Calculated properties

[GGA-PBEsol] PdRh (#123), (110) surface plane, 9.6 Å slab: work function = 5.20 eV
[GGA-PBEsol] GeSi7 (#111), antimony replacing germanium, (001)-oriented, in-plane biaxial strain of -2.25%, 1 of 4 sites doped: substitution energy = 0.87 eV
[rev-vdW-DF2] PtSiSe2TeS (#8), sheet, number of layers: 2 (remark: doubtful): electron affinity = 5.41 eV
[r²SCAN] Mo2HfSi6 (#21), (001) surface plane, 19.5 Å slab: surface energy = 2.12 J/m²
[DFT-LDA] SnGe3S6Se2 (#166): density = 4.686 g/cm³, mean distance to the nearest neighbour = 2.438 Å, lattice constant a = 6.961 Å, lattice constant c = 17.40 Å, mean distance from Sn to its 6 nearest neighbours = 2.544 Å, mean distance from Ge to its 6 nearest neighbours = 2.448 Å
[PBE0@PBE] θ-Al2O3 (C2/m), (110) surface, 8.6 Å film: theoretical band gap = 5.69 eV [experimental value: bulk Al2O3 (θ, C2/m): band gap = 7.4 eV]
[r²SCAN] NbHfC2 (#123), (110) surface plane, 4.5 Å slab: work function = 3.13 eV
[GGA-PBEsol] anatase TiO2 (I41/amd), (110) surface, 9.3 Å film: surface energy = 1.28 J/m² [experimental value: TiO2 (anatase, I41/amd): mean surface energy = 0.74 J/m² (anhydrous surface)]
[PBE+rVV10L] PdNi5, (100) film, about 8 Å thick ({110} on the underlying cubic axes), with Pt for the outermost Ni: theoretical band gap = 0.00 eV
[r2SCAN+D3(BJ)] Zn2STe (P3m1): theoretical smallest direct gap = 0.760 eV
[PET-OMat-S (machine-learned potential)] InBP2 (#160), (11-20) surface plane, 3.6 Å slab: surface energy = 0.14 J/m²
[MACE-MPA-0 (machine-learned potential)] AlInPAs (#156), (11-20) surface plane, 8.1 Å slab: surface energy = 0.43 J/m²
[r²SCAN] A-type Y2O3 (P-3m1), N substituting for O (6-fold site), 11.1% N: lattice constant a = 3.674 Å, lattice constant c = 5.855 Å, mean distance from the doped site to its 6 nearest neighbours = 2.594 Å, change in volume per atom = 1.073 %
[LDA (VWN)] 2H-NbSe2 (P63/mmc), sheet, 2 layers: density of states within about 0.2 eV of the Fermi level = 0.911 states/eV per atom
[r2SCAN+D3(BJ)] Sn2S3Se (#8), sheet, number of layers: 3: cleavage energy = 0.30 J/m²
[MS2] KNaTe (Pnma): theoretical band gap = 2.55 eV